{"compound": "non-crystalline Ga2O3", "system": "O atom (bonded to 3 Ga; to 4 Ga without the defect; 2.40 Å from the defect) at interstitial H (charge -1; as H on metal; nearest metals Ga at 1.6 Å, Ga at 2.2 Å, Ga at 2.5 Å, Ga at 2.6 Å and Ga at 3.2 Å)", "method": "LAK on r²SCAN geometries", "remark": "such values missed their lab check; a learned potential made the glass; usually not the lowest form at this charge; includes a lasting rearrangement of the glass", "¹⁷O quadrupole coupling constant (C_Q) [MHz]": 4.48}
{"compound": "clean molybdenum (110) surface", "system": "MoCl5 adsorbed on a full inhibitor layer of 2,2,6,6-tetramethyl-3,5-heptanedione (enol) (bound by Hthd → C11H19O2* + ½ H2; 1.3 per nm²), less one molecule per cell,, 1.54 nm² surface unit cell", "method": "transition-state theory on r²SCAN+rVV10", "remark": "not checked against measurements; with estimated vibrations", "Arrhenius activation energy of molecular desorption at 400 °C [eV]": 7.13, "log10 of the attempt frequency for molecular desorption in s⁻¹ at 400 °C": 18.1, "lg(k_des/s⁻¹), molecular desorption, T = 250 °C": -50.7, "lg(k_des/s⁻¹), molecular desorption, T = 400 °C": -35.3, "lg(k_des/s⁻¹), molecular desorption, T = 550 °C": -25.6}
{"compound": "the gas-phase reaction RuHI2 → RuI + HI", "method": "transition-state theory on CCSD(T)//PBE0-D3(BJ)", "remark": "not checked against measurements; the saddle lies below the separated products; spin-orbit coupling is treated only roughly; the program warned about an electronic state", "log10 of the high-pressure-limit rate constant in s⁻¹ at 200 °C": -8.1, "log10 of the high-pressure-limit rate constant in s⁻¹ at 300 °C": -3.8, "log10 of the high-pressure-limit rate constant in s⁻¹ at 400 °C": -0.8}
{"compound": "wurtzite CdSe", "space_group": "P63mc", "system": "interstitial Cr", "method": "DD-RSH-CAM", "remark": "a lower state may be missing; this method missed its lab check on levels", "free-to-bound emission linewidth at 300 K (hole capture in charge state +1) [eV]": 0.41}
{"compound": "Al(N(CH3)2)(CH3)2 adspecies on (110)-oriented, aluminum-terminated gamma TiAl", "method": "rev-vdW-DF2", "remark": "some starts fell apart, so it may be short-lived", "ΔZPE of adsorption [eV]": 0.04, "adsorbate net charge from Bader charge analysis [e]": -0.85, "ΔΦ_ads at an area of 1.37 nm² per adsorbate [eV]": -0.35, "harmonic ν_max of the adsorbate [cm^-1]": 3005}
{"compound": "0°-aligned MoS2 bilayer undergoing interlayer slip from AbA-BcB to AbA-CaC stacking", "system": "in-plane lattice strained -4% along both axes, site letters run upward, cations lowercase and anions uppercase", "method": "r²SCAN+rVV10", "remark": "this method missed its lab check", "Frenkel–Kontorova soliton width for a shear wall [nm]": 4.85}
{"compound": "RuH2(PF3)4 adsorbed on Al-terminated RuAl(100)", "method": "r²SCAN+rVV10//rev-vdW-DF2", "remark": "the same calculation in rev-vdW-DF2 missed its lab check; some starts fell apart, so it may be short-lived", "chemisorption or physisorption energy (negative if bound) [eV]": -0.71, "ΔEf [Ru(s), HF(g), PH3(g), H2(g) reference] [eV]": -9.48}
{"compound": "TaN", "space_group": "P-6m2", "system": "free-standing 0.87 nm diameter [0001] nanowire, 16 atoms per repeat, as Ta8N8", "method": "DFT (r2SCAN)", "remark": "magnetic here, unlike the bulk, perhaps spuriously; another spin state competes", "maximum magnetic moment per atomic site [μB]": 0.49, "minimum local magnetic moment (negative if antiparallel to the largest) [μB]": -0.35, "sum of local magnetic moments per 16-atom cell [μB]": 0.31}